{"compound": "LaNbO4", "space_group": "I41/a", "system": "+1.6% biaxial strain in the (001) plane, other dimensions held", "method": "PBEsol", "E(ε) − E(0) [meV per atom]": 6.613, "⟨σ∥⟩ (tension positive) [GPa]": 4.594}
{"compound": "ordered In₀.₂₅Al₀.₇₅P₀.₇₅As₀.₂₅", "space_group": "Pmm2", "system": "(001) plane strained biaxially by +1.5%, remaining dimensions unchanged", "method": "TM", "E(ε) − E(0) [meV per atom]": 5.472, "⟨σ∥⟩ (tension positive) [GPa]": 2.598}
{"compound": "NbS", "space_group": "P-6m2", "system": "(10-10) plane strained biaxially by +2%, remaining dimensions unchanged", "method": "SevenNet-0 (machine-learned potential)", "E(ε) − E(0) [meV per atom]": 16.56, "⟨σ∥⟩ (tension positive) [GPa]": 7.853}
{"compound": "KNbO3", "space_group": "Amm2", "system": "-1.2% biaxial strain in the (001) plane", "method": "WC", "E(ε) − E(0) [meV per atom]": 4.245, "⟨σ∥⟩ (tension positive) [GPa]": -4.420}
{"compound": "alpha-PbO2-type GeO2", "space_group": "Pbcn", "system": "+3% shear strain between [010] and [100]", "method": "r2SCAN", "E(ε) − E(0) [meV per atom]": 4.555, "shear stress τ [GPa]": 5.314}
{"compound": "KNa₄CuO₂Se", "space_group": "P4/mmm", "system": "+1.5% axial strain in the [001] direction", "method": "r2SCAN+rVV10", "E(ε) − E(0) [meV per atom]": 1.243, "σ_uniaxial (tensile > 0) [GPa]": 1.269}
{"compound": "LuScIn₄S₈", "space_group": "C2/m", "system": "under biaxial strain of -2% in the (010) plane", "method": "PET-OMAD-S (machine-learned potential)", "E(ε) − E(0) [meV per atom]": 4.047, "⟨σ∥⟩ (tension positive) [GPa]": -1.319}
{"compound": "VBiO₅", "space_group": "C2/c", "system": "under biaxial strain of -0.75% in the (001) plane", "method": "PBEsol", "E(ε) − E(0) [meV per atom]": 0.432, "⟨σ∥⟩ (tension positive) [GPa]": -0.575}
{"compound": "ordered In₀.₂Ga₀.₈As₀.₄Sb₀.₆", "space_group": "R3m", "system": "+1.5% axial strain in the [0001] direction", "method": "HISS", "E(ε) − E(0) [meV per atom]": 2.273, "σ_uniaxial (tensile > 0) [GPa]": 1.792}
{"compound": "CaF2", "space_group": "Fm-3m", "system": "+1% biaxial strain in the (110) plane", "method": "PBEsol", "E(ε) − E(0) [meV per atom]": 1.191, "⟨σ∥⟩ (tension positive) [GPa]": 1.417}
{"compound": "NaCuC₂", "space_group": "P4/mmm", "system": "under biaxial strain of +2% in the (110) plane", "method": "PET-OMAD-S (machine-learned potential)", "E(ε) − E(0) [meV per atom]": 10.02, "⟨σ∥⟩ (tension positive) [GPa]": 4.499}
{"compound": "TiNiCuAl", "space_group": "F-43m", "system": "under biaxial strain of -0.5% in the (001) plane", "method": "EAM (force field)", "E(ε) − E(0) [meV per atom]": -0.053, "⟨σ∥⟩ (tension positive) [GPa]": 0.136}
{"compound": "C", "space_group": "Fd-3m", "system": "sheared by +4.5% between the [110] and [001] axes", "method": "r2SCAN", "E(ε) − E(0) [meV per atom]": 20.95, "shear stress τ [GPa]": 26.35}
{"compound": "ordered In₀.₅Al₀.₅As₀.₅Sb₀.₅", "space_group": "Pmm2", "system": "(100) plane strained biaxially by -3.6%, remaining dimensions unchanged", "method": "PET-MAD-S 1.6 (machine-learned potential)", "E(ε) − E(0) [meV per atom]": 32.47, "⟨σ∥⟩ (tension positive) [GPa]": -5.382}
{"compound": "B1 InN", "system": "-0.5% axial strain in the [111] direction", "method": "PET-OMAD-S (machine-learned potential)", "E(ε) − E(0) [meV per atom]": 0.297, "σ_uniaxial (tensile > 0) [GPa]": -1.491}
{"compound": "rock-salt ZnO", "space_group": "Fm-3m", "system": "+1.5% uniaxial strain along [001]", "method": "SCAN+rVV10", "E(ε) − E(0) [meV per atom]": 0.811, "σ_uniaxial (tensile > 0) [GPa]": 1.888}